First-principles data

crystal & space group & method & result \\
\hline
La$_2$ZnPtO$_6$ & R$\bar{3}$ & DFT (PBEsol) & density 8.543 g/cm³; mean distance to the nearest neighbour 2.089 Å; lattice constant a 5.701 Å; lattice constant c 13.14 Å; shortest distance from Pt to another atom 2.014 Å \\
NiPbBr$_6$ & R$\bar{3}$ & DFT (r2SCAN) & density 5.387 g/cm³; mean distance to the nearest neighbour 2.483 Å; lattice constant a 6.539 Å; lattice constant c 18.62 Å; mean distance from the Br site to its 2 nearest neighbours 2.724 Å \\
MoVPt$_2$Se$_8$ & P2/m & r2SCAN+rVV10 & density 7.585 g/cm³; mean distance to the nearest neighbour 2.522 Å; lattice constant a 6.394 Å; lattice constant b 3.583 Å; lattice constant c 11.17 Å; β of the conventional cell 90.19 ° \\
Cd$_5$HgSTe$_5$ & Pmm2 & hybrid DFT (HSE06) & density 5.916 g/cm³; mean distance to the nearest neighbour 2.777 Å; lattice constant a 4.570 Å; lattice constant b 4.570 Å; lattice constant c 19.25 Å; mean distance from the Hg site to its 4 nearest neighbours 2.831 Å \\
W2HfVN4 & R3m & DFT (PBEsol) & density 13.38 g/cm³; mean distance to the nearest neighbour 2.099 Å; lattice constant a 3.099 Å; lattice constant c 29.25 Å; mean distance from the W site to its 6 nearest neighbours 2.191 Å \\
NbInF$_3$ & Pm$\bar{3}$m & DFT (r2SCAN) & density 5.547 g/cm³; mean distance to the nearest neighbour 2.326 Å; lattice constant a 4.295 Å; mean distance from the In site to its 12 nearest neighbours 3.037 Å \\
CsCuZnSe2 & Cmme & DFT (r2SCAN) & density 5.037 g/cm³; mean distance to the nearest neighbour 2.597 Å; lattice constant a 6.240 Å; lattice constant b 14.18 Å; lattice constant c 6.256 Å; mean distance from the Cu site to its 2 nearest neighbours 2.267 Å \\
MgCoNi3O8 & R-3m & DFT (PBEsol) & density 4.941 g/cm³; mean distance to the nearest neighbour 1.897 Å; lattice constant a 5.578 Å; lattice constant c 14.49 Å; mean distance from the Mg site to its 6 nearest neighbours 2.137 Å \\